Calculated properties

Formula  Space group  Case  Functional  Remark  Result
m-HfO₂  -  nearest-neighbor Nᵢ–Si_Hf pair, charge -1, on the O site with 4 Hf at 2.14 to 2.25 Å, atom: Si with 3 O at 1.65 to 1.70 Å and 1 N at 1.76 Å, part of the defect  r2SCAN meta-GGA  -  Bader charge of Si (ground state) 3.11 e
gas-phase dissociative ionization e⁻ + PhNHMe → C6H6N⁺ (SMILES [NH]c1ccccc1) + CH3 + 2 e⁻  -  parent molecule: N-methylaniline  PBE0-D3(BJ)//ωB97X-D3(BJ)  -  thermochemical threshold energy at 0 K 11.13 eV
TiN(001)/a-ZrO₂/TiN(001) MIM structure with 5.2 added oxygen atoms per nm²  -  Zr atom (bonded to 5 O at 1.94 to 2.32 Å; 3.4 Å into the amorphous ZrO2 from the electrode's outer plane) in a stack  r²SCAN ΔSCF  atoms' shifts narrowly missed their lab check; one small model of the interface; a final state screened by an electron from the metal, up to 1 eV under the poorly screened one; the oxide's binding energies are probably too high  difference of the Zr 3d binding energy from that of gaseous ZrF4 (the solid's counted from the Fermi level, and the gas's from the vacuum level) -9.18 eV
YCo₂B₂  I4/mmm, No. 139  structure optimized with r2SCAN  HSE06 hybrid DFT  -  ballistic conductance per area (across the (001) plane) 0.631 ×10¹⁵ S/m²; ballistic conductance per area (across the (100) plane) 0.399 ×10¹⁵ S/m²; ballistic conductance per area (across the (110) plane) 0.455 ×10¹⁵ S/m²; ballistic conductance per area (across the (101) plane) 0.451 ×10¹⁵ S/m²; ballistic conductance per area (across the (111) plane) 0.463 ×10¹⁵ S/m²